First-principles data

r2SCAN on r2SCAN+rVV10 geometries predicts that a surface Cu atom (bonded to 9 Cu, and to Sb of the adsorbate; level with the adsorbate-free surface's top heavy atom; one of 3 alike) beside reacted SbBr3 (split into Sb (on Cu) and 3 × Br (on Cu)) on bare Cu(111) surface (areal coverage of 1.14 per square nanometer) (remark: other products may be lower) has a Bader atomic charge q(Cu) in the electronic ground state of -0.09 e, a final-state partial charge on Cu from Bader analysis, including the charge of the core hole of 0.42 e and a max–min spread in initial-state Cu 2p3/2 chemical shifts among like atoms of 0.09 eV.